Formula & Space group & Case & Theory & Remark & Result \\
\hline
pristine platinum (111) substrate & - & F atom (bonded to Pt of the surface; one of 2 alike) of reacted XeF2 (split into Xe (on Pt) and 2 × F (on Pt)), θ = 0.94 nm⁻² & r²SCAN on r²SCAN+rVV10 geometries & other products may be lower & ground-state Bader charge of F -0.57 e; q$_{Bader}$(F) with the core hole (hole charge included) 0.00 e; Bader electrons gained by the adsorbate upon core-hole creation (overestimates the charge transfer) 0.48 \\
a-In-Zn-O (cation ratio In:Zn = 1:5) & - & Zn atom (with a share of the trapped electrons; neighbours O at 1.91 and 1.99 Å; nearest metal Zn at 2.43 Å; 1.3 Å from the defect) at an O vacancy (charge 0; the missing O was bonded to 1 In and 3 Zn; nearest metals Zn at 1.3 Å, Zn at 1.5 Å, Zn at 2.1 Å, In at 2.6 Å and In at 3.4 Å) & r2SCAN & a learned potential made the glass; includes a lasting rearrangement of the glass & increase in s-electron count within the atomic sphere relative to the same atom without the defect 0.15 \\
NbN & P$\bar{6}$m2 & Be$_{N}$ & PBEsol on r²SCAN geometries & not checked against measurements & Be impurity formation energy, referenced to bulk Be and N$_2$ 5.94 eV \\
solid Cr(tBu-amd)2(C5H7N2) (C5H7N2 has SMILES Cc1cc(C)[n-]n1) & - & P21/c phase, molecular solid, 4 formula units in each primitive cell & rev-vdW-DF2 & this method missed its lab check on differences between like compounds; this functional's sublimation energies depend on the pseudopotentials & magnitude of the static lattice energy (vibrations neglected) 141.0 kJ mol⁻¹; enthalpy of sublimation at 298 K, estimated as the static sublimation energy minus 2RT 136.0 kJ mol⁻¹; energy cost of breaking up the lattice into free molecules without geometry relaxation 146.0 kJ mol⁻¹; molecular relaxation energy (gas-phase minimum minus isolated molecule at its crystal geometry) -5.0 kJ mol⁻¹ \\
fluorinated alpha-Al$_2$O$_3$(0001), 10.2 F/nm² & - & reaction AlI* + F* + SiI4(g) → AlI2* + SiFI3(g) at a top Al atom (originally bonded to 3 F and 3 O), on a reconstructed surface, cell area 1.37 nm² & RPBE//r²SCAN+rVV10 & not checked against measurements; a state may be metastable; the surface has many rebuilt forms, and lower ones may exist & reaction energy of the ligand's uptake 0.26 eV \\
aqueous conversion of [Ge(H2PO4)2(OH)3(H2O)]⁻ (octahedral, singlet, ligand bound by 2 phosphoryl O, protonated at phosphoryl O ×4) to [Ge(HPO4)(H2PO4)(OH)2]⁻ (tetrahedral, singlet, ligand bound by 2 phosphoryl O, protonated at phosphoryl O ×3) & - & balanced by liquid water; ligand, in any protonation state: phosphate & ωB97M-V/SMD//B3LYP-D4 with 12 explicit outer waters and a learned potential's vibrations & not checked against measurements; unsure by about 10 kJ/mol & change in standard Gibbs free energy at 25 °C 34.0 kJ mol⁻¹ \\
S in-diffusion at Al/Ru-terminated RuAl(110) & - & 1.3 S/nm², most stable site at depth ≤ 2.15 Å → most stable site at 2.15–4.3 Å depth & BEEF-vdW on rescaled rev-vdW-DF2 geometries & not checked against measurements; metastable, as a structure with a displaced host atom lies over 1 eV lower; the saddle leads to a state with a displaced host atom; not the effective barrier, as the route passes a lower minimum that would trap the atom & energy of the saddle point relative to the starting site, without zero-point energy 0.08 eV \\
AlN(10$\bar{1}$0) with coadsorbed OH and H, one on each first-layer Al and N atom, respectively & - & N atom (bonded to 2 C and Hf; one of 4 alike) of intact adsorbed Hf(NMe2)4, θ = 1.08 nm⁻² & HSE06 ΔSCF on r²SCAN+rVV10 geometries & its lab check passed, but had no case like this; the surface is metastable, as it has a lower form; at best metastable, as a reacted form is lower & E$_B$(N 1s) (adsorbate-free surface E$_{vac}$ = 0, calibrated to one experimental line) 401.93 eV; binding energy offset of the nitrogen 1s photoemission peak from the substrate's own peak 0.04 eV \\
Al,H-codoped t-Hf$_{0.5}$Zr$_{0.5}$O$_2$ (P42/nmc) with 6.25% Al on the cation sublattice and 3.12% H on the anion sublattice & - & unstressed, disorder represented by a single Hf$_{15}$Zr$_{15}$Al$_2$O$_{62}$H$_2$ quasirandom cell & HSE06 on r²SCAN+rVV10 geometries & not checked against measurements; the tetragonal cell is distorted, and is tetragonal only on average & highest occupied electronic level measured from that of the polar Pca2_1 structure, with energies lined up at the anions -0.08 eV; ΔE$_C$ relative to the polar Pca21 phase (aligned at the anions) 0.00 eV \\
α-cristobalite SiO$_2$(101) surface with 4.9 OCH$_3$ groups per nm² & - & N atom (in C2H6N; bonded to 2 C, and to C of the surface) of reacted SiMe3(NMe2) (split into C3H9Si (on O) and C3H9N (with CH3 from the slab, with no bond to the surface)), θ = 0.61 nm⁻² & HSE06 ΔSCF on r²SCAN+rVV10 geometries & not checked against measurements; other products may be lower & N 1s core-level shift relative to N bonded to 2 C and one Si in gas-phase SiMe3(NMe2) 0.16 eV \\
gaseous MnCp(CO)(NH3) & - & name: ammine(carbonyl)(cyclopentadienyl)manganese & B2GP-PLYP-D3(BJ)//ωB97X-D3(BJ) & a ground state's spin is unsure; spin-contaminated & electronic energy of the quintet relative to the triplet 0.04 eV \\
I-covered Si(100) at 6.8 I atoms/nm², starting from the clean p(2×2) buckled-dimer surface & - & lateral cell area of 1.18 nm² & r²SCAN+rVV10 & from a provisional projection & average ICOHP of the I-Si bonds for added I coordinated to 1 Si -5.49 eV; ICOBI-derived mean bond order of I–Si bonds formed by added I having 1 Si in the first coordination shell 0.96 \\
the reaction CoCp(CO)2* + O* → Co(CO)2* + cyclo[CH(O)CHCHCHCH]* on Co(0001) & - & - & RPBE//rev-vdW-DF2 & this method puts whole depositions too far uphill & reaction energy E$_{rxn}$, non-interacting separate adsorbates 1.34 eV \\
gas-phase dissociative ionization e⁻ + Ta(vinyl)Cl4 → Ta(vinyl)Cl3 + Cl⁺ + 2 e⁻ & - & - & CCSD(T)//ωB97X-D3(BJ) & not checked against measurements & 0 K thermochemical limit for the reaction 16.66 eV \\
GaN(10-10), with one F on each top Ga and one H on each top N & - & band of the antisymmetric Ga-N stretch of NH bonded to three Ga (11 modes per cell), 1.0 nm² cell & r²SCAN+rVV10 & not checked against measurements; less sure, as it couples to atoms that were held & IR intensity per cell from the dynamic dipole normal to the surface 0.7 km/mol \\
the gas-phase ligand exchange W((CH3)3CN)2(N(CH3)2)2 + Si2H6 → WH((CH3)3CN)2(N(CH3)2) + CH3N(CH3)SiH2SiH3 & - & - & PBE0-D3(BJ)//ωB97X-D3(BJ) & not checked against measurements & enthalpy change of the reaction at 298 K 26.6 kJ mol⁻¹ \\